Simulation summary

HgSnCs$_2$Br$_6$ (R$\bar{3}$), (10$\bar{1}$0) facet, 9.2 Å thick film by DFT (r2SCAN) (remark: doubtful: the cells may differ in a second way, such as a distortion that only some of them made, so their differences needn't come from the stated change) → ionisation energy 6.1 eV
Cu$_2$ScMg (Fm$\bar{3}$m) by vdW-DF2 → electronic density of states near the Fermi level (within about 0.4 eV) 0.668 states/eV per atom
GaHg$_2$CsSe$_4$, (001)-oriented slab, roughly 9 angstroms thick, using the ordered phase's crystallographic axes, outermost mercury atoms replaced by copper by HISS → conduction band minimum below the vacuum level 5.4 eV
PdZrSi (Pnma), point defect Cu$_{Pd}$, 25% Cu-doped by DFT (r2SCAN) → lattice parameter a 6.605 angstrom, b-axis length 3.903 angstrom, lattice parameter c 7.550 angstrom, average distance from the dopant site to its 12 nearest neighbors 2.816 angstrom, change in cell volume per atom -1.184 %